Calculated properties

r2SCAN meta-GGA gives Zr4CoNi3Bi4 (P-43m) a density of 9.876 g/cm³, a mean distance to the nearest neighbour of 2.659 Å, a lattice constant a of 6.227 Å, a mean distance from Ni to its 8 nearest neighbours of 2.702 Å and a mean distance from Co to its 8 nearest neighbours of 2.680 Å.

r2SCAN meta-GGA gives Mg2O8OsRu (No. 3) (remark: doubtful) a density of 6.006 g/cm³, a mean distance to the nearest neighbour of 1.896 Å, a lattice constant a of 4.574 Å, a lattice constant b of 5.614 Å, a lattice constant c of 5.042 Å and a β of the conventional cell of 92.06 °.

r2SCAN meta-GGA predicts that Cu6BiAsTe8 (Amm2) has a density of 6.343 g/cm³, a mean distance to the nearest neighbour of 2.581 Å, a lattice constant a of 8.541 Å, a lattice constant b of 8.568 Å, a lattice constant c of 12.06 Å and a mean distance from As to its 4 nearest neighbours of 2.733 Å.

r2SCAN meta-GGA gives BiLa2SbScZr (No. 44) a density of 7.035 g/cm³, a mean distance to the nearest neighbour of 3.154 Å, a mean distance from Sc to its 12 nearest neighbours of 3.344 Å and a mean distance from Zr to its 12 nearest neighbours of 3.346 Å.

DFT (PBEsol) predicts that Au3MnNi6Pd2 (No. 25) has a density of 12.79 g/cm³, a mean distance to the nearest neighbour of 2.540 Å, a lattice constant a of 2.716 Å, a lattice constant b of 4.301 Å, a lattice constant c of 13.46 Å and a mean distance from Pd to its 12 nearest neighbours of 2.702 Å.

r2SCAN meta-GGA predicts that Ce4S5O3 (P-43m) has a density of 5.361 g/cm³, a mean distance to the nearest neighbour of 2.653 Å, a lattice constant a of 6.198 Å, a mean distance from O to its 4 nearest neighbours of 2.654 Å and a mean distance from S to its 4 nearest neighbours of 2.704 Å.

DFT (PBEsol) gives SnBi3AsS7 (Cm) a density of 6.064 g/cm³, a mean distance to the nearest neighbour of 2.683 Å, a lattice constant a of 13.06 Å, a lattice constant b of 3.883 Å, a lattice constant c of 11.57 Å and a β of the conventional cell of 102.8 °.

r2SCAN meta-GGA predicts that GeHf2Sn2Zr4 (No. 38) has a density of 8.769 g/cm³, a mean distance to the nearest neighbour of 2.858 Å, a lattice constant a of 3.855 Å, a lattice constant b of 13.23 Å, a lattice constant c of 7.660 Å and a mean distance from Hf to its 11 nearest neighbours of 3.111 Å.